Computed values

Task: estimate the Vashishta (force field) result for cubic InP in F-43m (+1.8% shear strain between [001] and [110]).
Answer: ΔE vs. the undeformed cell 0.947 meV atom⁻¹ and stress in shear 0.667 GPa

Q: What does r²SCAN give for Ba2Sb in I4/mmm (-0.5% uniaxial strain along [110])?
A: The ΔE vs. the undeformed cell is 0.124 meV atom⁻¹ and the applied uniaxial stress (σ > 0 for tension) is -0.207 GPa.

Q: What does rVV10 give for rhombohedral graphite (C) (+2% uniaxial strain along [11-20])?
A: The ΔE vs. the undeformed cell is 10.84 meV atom⁻¹ and the applied uniaxial stress (σ > 0 for tension) is 19.15 GPa.

Task: estimate the PET-OMat-S (machine-learned potential) result for Sc2AsTe in P6_3/mmc (-2% biaxial strain in the (0001) plane).
Answer: ΔE vs. the undeformed cell 6.504 meV atom⁻¹ and average in-plane stress (σ_xx + σ_yy)/2 (tensile > 0) -2.258 GPa